ωB97X-D3(BJ) gives the reactant complex of the gas-phase reaction CH3C(O)OH + Si(CH3)(OSiH3)3 → CH4 + Si(OSiH3)3(OC(O)(CH3)) (singlet; second reactant: a molecular model of a methyl; surface modeled: a low-k organosilicate) a distance between the H and O atoms whose bond is broken in the reaction of 0.99 Å, a hydrogen-oxygen bond order from Mayer analysis for the bond that the reaction breaks of 0.94, a distance between the Si and C atoms whose bond is broken in the reaction of 1.84 Å, a silicon-carbon bond order from Mayer analysis for the bond that the reaction breaks of 1.23, a d(H–C) for the bond formed by the reaction of 3.86 Å and a Mayer bond order of the H–C bond formed in the reaction of 0.00.
ωB97X-D3(BJ) gives the gas-phase reaction MoOF4 + Si(OH)(CH3)(OSiH3)2 → Mo(OSi(CH3)(OSiH3)2)(OH)F4 (second reactant: a molecular model of a silanol beside a methyl; surface modeled: a low-k organosilicate) a H–O distance in the product (broken bond) of 4.10 Å, a MBO(H···O) for the cleaved bond in the product of 0.00, a d(Mo–O) of the new bond in the product of 1.80 Å, a Mayer bond index for the Mo-O bond formed in the product of 1.14, a d(H–O) of the new bond in the product of 0.97 Å and a Mayer bond index for the H-O bond formed in the product of 0.93.